Calculated properties

crystal; symmetry; case; functional; remark; result; lab value
W3CAs; Cmcm; -; N12; -; density of states within about 0.2 eV of the Fermi level 0.626 states/eV per atom; -
Cd4SSe2Te; I-42m; -; AM05; -; formation energy -0.5 eV per atom; -
InGaAlN3; Pmm2; Pmm2 ordered phase, 20% dissimilar pairs; HSE; -; calculated band gap 2.0 eV; -
Zn4Sn3SiP8; C2; +1.2% biaxial strain in the (001) plane; HSE; -; calculated band gap 1.9 eV; -
HfFeBC; P4/nmm; -; LDA; not the ground state; magnetic moment 0.3 μB per atom; -
Ba2Si3O8; P21; +1.5% biaxial strain in the (001) plane, other dimensions held; r²SCAN; -; calculated band gap 5.1 eV; -
AsTe; Fm-3m; -1% uniaxial deformation along [001]; r2SCAN+D3(BJ); -; volume 25 Å³ per atom; -
Cd2LaNi; Cmcm; -; PET-OMat-S (machine-learned potential); -; formation energy -0.4 eV per atom; -
In2O3; C2/m; lattice fixed to that of Gd2O3; HSE; -; calculated smallest direct gap 1.379 eV; unstrained In2O3 (cubic, Ia-3): band gap 2.8 eV
HfSnS2Se2; P-3m1; -; PET-OMat-S+D3(BJ) (machine-learned potential); -; formation energy -1.0 eV per atom; -
IrPd3Ge2Si2; P4mm; -; PET-OMat-S (machine-learned potential); -; "elastic constant C44 71.53 GPa; Poisson's ratio (Hill average) 0.380"; -
CsEuTe2; P63/mmc; -1.2% uniaxial deformation along [0001]; GGA-PBEsol; -; "density of states within about 0.2 eV of the Fermi level 1.332 states/eV per atom; spin polarisation near the Fermi level 82.21 %; largest spin moment on one atom 6.351 μB; energy relative to the unstrained cell 0.421 meV/atom; uniaxial stress, positive in tension -0.294 GPa"; -
Co11Si5; Pm-3m; -; MS-PBEl; -; magnetic moment 0.7 μB per atom; -
ScRhPtSn; I-4m2; -; vdW-DF-cx; doubtful: it includes the strain energy of another functional's geometry; formation energy -0.9 eV per atom; -
Ru2IrO6; P-3m1; -0.8% biaxial strain in the (0001) plane; HSE; -; calculated band gap 0.0 eV; -
Fe3CoPdMn; P3m1; -; HISS; -; magnetic moment 2.5 μB per atom; -